First-principles data

formula  symmetry  theory  result
K2NaAlF6  Fm-3m  PBEsol, Reuss's bound at 300 K  Reuss-averaged bulk modulus at 300 K (PBEsol) 41 GPa
Li3W2N4  R-3m  r²SCAN  V/N 9.9 Å³ per atom
WCo3B2  P6/mmm  PBE  shear modulus of elasticity 170 GPa; Young's modulus 428 GPa
SrHg2F6  Immm  HISS  calculated Eg (HISS) 4.91 eV; calculated HISS minimum direct gap minus fundamental gap 0.05 eV